{"formula": "Mo(110) (clean surface)", "case": "reaction [O]* + MoO2Cl2 → Cl* + [O]MoO2Cl* at a full inhibitor layer of CF3COOH (bound by CF3COOH → C2OF3* + O* + ½ H2; 3.9 per nm²), at a gas pressure of 10 Pa, in a 1.54 nm² simulation cell", "xc": "transition-state theory on r²SCAN+rVV10", "remark": "not checked against measurements; the product can fall back, so it assumes a further step that takes 1 s; with estimated vibrations", "log₁₀ of the net reaction rate per surface site (s⁻¹) at 250 °C, side reactions ignored": -12.0, "log₁₀ of the net reaction rate per surface site (s⁻¹) at 400 °C, side reactions ignored": -9.9, "log₁₀ of the net reaction rate per surface site (s⁻¹) at 550 °C, side reactions ignored": -10.5}